Task: estimate the DD-PBE0 on HSE06 geometries result for a calcium–nitrogen defect pair (CaAl–NO) in sapphire (aluminum(III) oxide) (charge +1, spin 1/2, about C1 symmetry, nucleus: Ca with 5 O at 2.09 to 2.50 Å and 1 N at 2.40 Å, part of the defect, 2.4 Å from the atom with the most spin) (remark: this charge is never the stable one; the isotropic part lacks core polarization).
Answer: ⁴³Ca Fermi contact coupling 1.42 MHz and anisotropic ⁴³Ca hyperfine constant b (A∥ = a + 2b) -0.14 MHz

Q: What does r²SCAN-D4/SMD//B3LYP-D4 give for the aqueous cleavage of the Si-N bond of SiF2-NH in the ring SiF2NH(SiH2NH)3 (a cluster model of silicon nitride) by OH⁻ (3 further explicit waters, etchant at 1 mol/L, associative path) (remark: this method missed its lab check; ωB97M-V's Si-N barriers are far below those from measured etch rates)?
A: The Gibbs free energy barrier at 25 °C (largest rise from the reactants or any preceding minimum) is 52.9 kJ/mol and the log10 of the Eyring rate constant per bond (s⁻¹) at 25 °C and 1 M etchant is 3.5.